Calculated properties

When the (100) facet of calcium palladium silver silicide (CaPdAgSi2) (space group #119) (6.3 Å film) is calculated with DFT-PBEsol (remark: doubtful), the N(E) within ~0.2 eV of EF is 0.678 states/eV per atom. When cesium thallium copper chloride (CsTlCu2Cl4) (space group #23) is calculated with DFT (r2SCAN) (remark: doubtful), the electron effective mass is 1.13 m₀. When the (100) facet of barium strontium iron oxide (Ba2SrFeO6) (space group #87) (8.8 Å film) is calculated with DFT (r2SCAN), the net spin moment is 0.40 μB per atom. We ran hybrid DFT (HSE06) on the (100) surface of BaAu4As2 (space group C2/m) (12.0 Å film) and found that its work function φ is 3.93 eV. When the (100) surface of LaRuGe (space group P4/nmm) (4.3 Å film) is calculated with DFT-PBEsol, the surface formation energy is 1.30 J/m^2. We ran PBEsol+DMFT on the Mn-Au-Cu compound MnAu5Cu (space group #123) and found that its largest paramagnetic-state d-shell local moment at long times is 4.013 μB and its maximum equal-time d-shell moment is 4.080 μB. When an Y_La center (3-fold site) in LaB2C (space group #166) (1 in 6) is calculated with SevenNet-l3i5 (machine-learned potential), the substitution energy is -0.21 eV. When the Ca-La-Ir compound CaLa2Ir (space group #166) is calculated with BEEF-vdW, the N(E) within ~0.2 eV of EF is 1.078 states/eV per atom and the average Fermi velocity is 2.848 10⁵ m/s.